First-principles data

SnLa3N in Cmcm was studied in DFT-r2SCAN, where its volume equals 27.4 Å³ per atom.
K4Co2W2N7 in P-1 was studied in DFT-r2SCAN, where its largest atomic moment equals 2.37 μB, its magnetisation equals 0.04 T and its lead of parallel spins over the best other order equals -50 meV per magnetic atom.
Within r²SCAN+rVV10, In2K5SbTe4S4 in P-42m is found to have a calculated band gap of 1.80 eV.
cubic antiperovskite Ca3SiO(110) surface was studied in DFT-PBEsol, where its surface energy equals 0.86 J/m².